Computed values

When the NV⁻ defect in diamond strained by (+0.2, +2, 0)% is calculated with r²SCAN hyperfine tensor, the anisotropic component b of the hyperfine interaction with ¹³C at C1 is 28.2 MHz.
When the NV⁻ center in 3C-SiC with one side and one back Sn atom under (+2, +2, 0)% strain is calculated with r²SCAN hyperfine tensor, the anisotropic component b of the hyperfine interaction with ¹³C at C1 is 18.7 MHz.